At the DFT (PBEsol) level, InFeGaF6 (C2) (spins up-down-up-down) shows a largest on-site spin moment of 3.384 Bohr magnetons and a ΔE vs. the FM-start solution of 0.312 meV per Fe atom. At the SOGGA11-X level, trigonal InGa₂Al₃As₆ (P3m1, #156) (lattice fixed to that of InGa₂Al₃P₆) shows a computed band-gap energy of 3.3 eV.